First-principles data

formula; symmetry; system; functional; remark; result
CaMgSn; No. 62; -; HSE06+SOC; -; "undoped Seebeck coefficient (a, 300 K) 36 μV/K; undoped Seebeck coefficient (a, 600 K) 41 μV/K; undoped Seebeck coefficient (a, 900 K) 35 μV/K; undoped Seebeck coefficient (b, 300 K) -80 μV/K; undoped Seebeck coefficient (b, 600 K) -100 μV/K; undoped Seebeck coefficient (b, 900 K) -101 μV/K"
BiGeF5; No. 1; hole transport; r2SCAN+SOC; The holes are so heavy that they may hop rather than move in bands, which the calculation assumes; "Seebeck coefficient at 300 K (doping 1e+18 per cm³) 704 μV/K; Seebeck coefficient at 300 K (doping 1e+19 per cm³) 506 μV/K; Seebeck coefficient at 300 K (doping 1e+20 per cm³) 312 μV/K; Seebeck coefficient at 300 K (doping 1e+21 per cm³) 139 μV/K"